DFT (r2SCAN) run on tetragonal Al2BiP in I-42d, tetragonal finished: r2SCAN λep at 0.1 e⁻/atom doping = 0.43, ω_log (r2SCAN, electron doping of 0.1 e/atom) = 11.1 meV, Tc (anisotropic, r2SCAN, 0.1 e⁻/atom doping) = 0.8 K, r2SCAN superconducting Tc for n-type doping of 0.1 electrons/atom = 0.6 K
DFT (r2SCAN) run on monoclinic Mg2Si2As3P in C2, monoclinic finished: r2SCAN λep at 0.1 e⁻/atom doping = 1.12, ω_log (r2SCAN, electron doping of 0.1 e/atom) = 12.6 meV, Tc (anisotropic, r2SCAN, 0.1 e⁻/atom doping) = 12.2 K, r2SCAN superconducting Tc for n-type doping of 0.1 electrons/atom = 12.0 K